Within r²SCAN+rVV10, CaBeF₄ (I4₁/amd) is found to have an enthalpy of formation of -3.94 eV atom⁻¹.

Within r2SCAN, LaOBr (P4/nmm) is found to have an enthalpy of formation of -3.31 eV atom⁻¹.